Computed values

largely disordered AuRu on amorphous HfO2 with 7 O/nm² between them was studied in r²SCAN (remark: a learned potential made the glass), where its work function of the parted electrode equals 6.099 eV.

Within r2SCAN+rVV10, a tetragonal V8N(100)/cubic HfW2(110) junction is found to have a work of separation of 5.43 J/m², a shortest distance across of 2.32 Å and a contact potential of 1.00 eV.